Compound & Symmetry & Method & Remark & Result \\
\hline
SrAg$_{2}$PbF$_{8}$ & Pmmm & DFT (r2SCAN) & - & shortest Pb–F distance 2.14 Å; shortest Ag–F distance 2.40 Å; shortest Sr–F distance 2.43 Å \\
Sr2Ir12Si7 & P-6 & DFT (r2SCAN) & - & average QTAIM charge of Sr 1.36 e; average QTAIM charge of Ir -1.01 e; average QTAIM charge of Si 1.35 e \\
AuI$_{5}$ & C2/c & r²SCAN+rVV10 & - & formation enthalpy -0.03 eV atom⁻¹ \\
Er$_{2}$SiAt$_{2}$ & P$\bar{3}$m1 & hybrid DFT (HSE06) & 4f levels left out & computed minimum direct energy gap 0.92 eV \\